Sc4S3O5 (Cm)
functional: PBEsol
static k value: 12.8

K3RbBeAs2 (R3m, rhombohedral), lattice fixed to that of K3RbBeP2
functional: r²SCAN+D3(BJ)
static k value: 7.0

SbAsN6 (R3, rhombohedral), +1% axial strain in the [11-20] direction
functional: r2SCAN
remark: doubtful
static k value: 13.3

CsRb2BiF6 (R3, rhombohedral)
functional: PBEsol
static k value: 6.8

SrLaPSe (R3m, rhombohedral)
functional: r2SCAN
static k value: 18.1

Na2YBiTe3Se (Pm, monoclinic), under biaxial strain of +2% in the (010) plane
functional: r2SCAN
static k value: 23.1

InGa2P3 (Cmc21), +1.2% biaxial strain in the (100) plane
functional: r2SCAN
static k value: 11.9

Al2SiO5 (Cmcm, orthorhombic), lattice fixed to that of Al2TiO5
functional: r2SCAN
static k value: 24.5
measured: unstrained Al2SiO5 (sillimanite, Pnma): static permittivity 11 (at 1 MHz)

GaPOS3 (P1, triclinic)
functional: r2SCAN
static k value: 7.1

ordered SrSe0.8Te0.2 (Immm, orthorhombic)
functional: r2SCAN
static k value: 10.9

Ga2O3 (Pbcn, orthorhombic), under biaxial strain of +1% in the (100) plane
functional: PBEsol
static k value: 16.8
measured: unstrained Ga2O3 (β, monoclinic, C2/m): static permittivity 10

Rb2K3AgO2Te (Pmm2), +3% biaxial strain in the (100) plane, other dimensions held
functional: r2SCAN
static k value: 8.2

ordered Sr0.8Ca0.2O (I4/m, tetragonal)
functional: r2SCAN
static k value: 19.3

KAuH2 (Immm)
functional: PBEsol
remark: doubtful
static k value: 11.8

NaCd2AlSe3S (Cm, monoclinic)
functional: r2SCAN
static k value: 8.4

La2Ge2S3OCl2 (Pm)
functional: PBEsol
remark: doubtful
static k value: 11.5